crystal, system, method, remark, result
otherwise pristine InP(001)-2×4 in the mixed-dimer model, "reaction C2H5* + H* → C2H6(g) (recombinative desorption) at the two atoms of one dimer (In-C2H5 and P-H), 2.77 nm² surface cell", rev-vdW-DF2//r2SCAN+rVV10, not checked against measurements; the surface rearranged as it relaxed, "reaction energy including product desorption -0.20 eV; reaction energy, final state = products on the surface before desorption -0.34 eV; desorption energy of the gas-phase product 0.14 eV"
"cleavage of chlorine from surface-bound SiCl₄, with SiCl₃ and Cl both staying adsorbed, on tetragonal MoSi₂(112) terminated by silicon", -, harmonic transition-state theory on r2SCAN+rVV10//rev-vdW-DF2, the same calculation in rev-vdW-DF2 missed its lab check on barriers, "lg(k_fwd/s⁻¹) at 200 °C 2.5; lg(k_fwd/s⁻¹) at 300 °C 4.3; lg(k_fwd/s⁻¹) at 400 °C 5.5; log10 of the reverse rate coefficient in s⁻¹ per surface site at 300 °C, for unit coverages of the reacting species -9.3; log10 of the reaction probability per incident gas molecule at 300 °C -8.1"